DFT results

rhombohedral Sc2GaAl2N5 (space group R3m)
functional: SevenNet-0+D3(BJ) (machine-learned potential)
K0: 239 GPa

tetragonal Y2HfIn3 (space group P4/mmm)
functional: DFT (r2SCAN)
D(E) averaged from about 0.2 eV below to about 0.2 eV above EF: 0.807 states/eV per atom
intraband plasma frequency ωp (isotropic average): 4.089 eV
basal-plane Drude plasma energy ħω_p: 4.469 eV
Drude plasma energy ħω_p along the c axis: 3.197 eV
direction-averaged resistivity scaling figure of merit (ρ0λ): 14.51 10⁻¹⁶ Ω m²
(ρλ)_ab: 12.09 10⁻¹⁶ Ω m²

orthorhombic SnSi4C (space group Imm2), at 8 GPa
functional: DFT (PBEsol)
D(E) averaged from about 0.2 eV below to about 0.2 eV above EF: 0.226 states/eV per atom

rhombohedral Zn2Ga3AlO8 (space group R-3m)
functional: hybrid DFT (HSE06)
calculated band gap Eg: 4.7 eV

calcite CaCO3 (space group R-3c), +1.5% biaxial strain in the (10-10) plane
functional: evGW0@r2SCAN
calculated band gap Eg: 8.3 eV

stannite Cu2HgGeS4, +1% biaxial strain in the (110) plane
functional: hybrid DFT (HSE06)
calculated minimum vertical band gap: 1.158 eV
E(ε) − E(0): 1.639 meV/atom
average in-plane stress (tensile positive): 1.298 GPa
experiment: unstrained Cu2HgGeS4 (high-temperature orthorhombic, Pmn21): band gap = 1.6 eV

monoclinic Al2Se5 (space group C2/m), -1% uniaxial strain along [010]
functional: rVV10
remark: without LO-TO splitting
highest optical phonon frequency at Γ: 428 1/cm

La3Si2N3O4 (space group I-4m2)
functional: r2SCAN+D3(BJ)-ATM
harmonic average of the effective mass of holes over crystal directions: 1.063 m_e

D022 VAl3, +1% biaxial strain in the (110) plane
functional: AM05
volume per atom: 15 Å3/atom

hexagonal CsH (space group P6_3/mmc)
functional: DFT (r2SCAN)
cell length a: 4.376 Å
c lattice constant: 7.606 Å
mass density: 3.526 g cm⁻³
mean NN distance: 3.162 Å
experiment: CsH (cubic, Fm-3m): density = 3.42 g/cm³ (298 K)

tetragonal YOs2GeAs (space group I4mm)
functional: SG4
enthalpy of formation: -0.5 eV atom⁻¹

Mg2VN3 (space group C2/c), on the lattice of Mg2TaN3
functional: HISS+SOC
calculated band gap Eg: 1.9 eV